DFT results

| formula | symmetry | functional | result |
|---|---|---|---|
| SbICl<sub>4</sub> | P1 | r2SCAN+rVV10 | quadrupole coupling size (I) 2832 MHz; highest NQR line (I) 846 MHz |
| Ba2VO2F5 | P-1 | r2SCAN shifted to the HSE06 gap | refractive index at 589 nm (at 51° from c) 1.62; refractive index at 589 nm (at 39° from c) 1.71; refractive index at 589 nm (at 26° from a) 1.82 |